{"formula": "Ti in the Σ = 5 (310) symmetric tilt boundary of fcc Cu, tilt axis [001]", "case": "substitutional at Cu site, 1.24 solute atoms/nm²", "xc": "PBEsol + Landauer transport", "remark": "the same calculation in r2SCAN missed its lab check on pure metals' clean boundaries; may not be converged; its magnetic state is unsure", "spin-up specific resistance [fΩ m²]": 0.611, "spin-down RA product [fΩ m²]": 0.611}